First-principles data

- CaVGe₃(112̄0) surface (space group P6₃/mmc, No. 194), slab thickness = 12.3 Å: HISS DOS within ~0.2 eV of E_F 0.326 states/eV per atom
- TiTa₂Nb₆(0 0 1) surface (space group C2/m, No. 12), slab thickness = 15.1 Å: DFT-HSE06 DOS within ~0.2 eV of E_F 1.046 states/eV per atom
- WMo2Ge6 (space group Fmmm), (001) surface, 14.0 Å film: r2SCAN+rVV10 DOS within ~0.2 eV of E_F 0.557 states/eV per atom
- AgCu₆(1 1 0) surface (space group Immm, No. 71), slab thickness = 6.3 Å: DFT-PBEsol DOS within ~0.2 eV of E_F 0.339 states/eV per atom
- CaPd₂GeSi(1 0 0) surface (space group I4mm, No. 107), slab thickness = 8.4 Å: v2-sregTM DOS within ~0.2 eV of E_F 0.568 states/eV per atom
- HgIrCl₆ (space group C2, No. 5), two-dimensional structure, thickness of 2 layers: r2SCAN+D3(BJ) (remark: doubtful: the average over energy may be far from the value at the Fermi level itself, and can even change the other way) DOS within ~0.2 eV of E_F 0.609 states/eV per atom
- Ti₄IrAu(1 1 0) surface (space group P4/mmm, No. 123), slab thickness = 4.3 Å: DFT (LDA) DOS within ~0.2 eV of E_F 1.849 states/eV per atom
- CuInSn (space group F-43m), (110) surface, 17.8 Å film: HISS (remark: doubtful) DOS within ~0.2 eV of E_F 0.257 states/eV per atom
- Fe₃Ni₂(0 0 1) surface (space group Pmna, No. 53), slab thickness = 11.3 Å: BEEF-vdW DOS within ~0.2 eV of E_F 0.971 states/eV per atom, degree of spin polarisation around E_F -66.81 %, maximum local spin moment 2.749 Bohr magnetons
- HfZr₃Au₂(1 1 0) surface (space group P4mm, No. 99), slab thickness = 4.6 Å: MGGAC DOS within ~0.2 eV of E_F 1.241 states/eV per atom
- V4Mo5 (space group C2/m), (110) surface, 14.9 Å film: DFT-r2SCAN DOS within ~0.2 eV of E_F 0.785 states/eV per atom
- TiIrO₄(1 1 0) surface (space group I4₁md, No. 109), slab thickness = 6.9 Å: v2-sregTM DOS within ~0.2 eV of E_F 0.630 states/eV per atom